DFT results

Within r²SCAN, monoclinic Ge(SeO3)2 (space group #14) (at 600 K) is found to have a median phonon MFP for thermal transport of 26 nm, a median speed of heat-carrying phonons of 2.8 km s⁻¹ and a median relaxation time of heat-carrying phonons of 8.3 ps.

Within r²SCAN, tetragonal K5Pr4Si4O16F (space group #82) (remark: signs depend on the cell's orientation) is found to have a bare electronic contribution to r51 of 0.07 pm/V, a bare electronic contribution to r13 of 0.08 pm/V, a bare electronic contribution to r41 of -0.02 pm/V and a bare electronic contribution to r63 of -0.02 pm/V.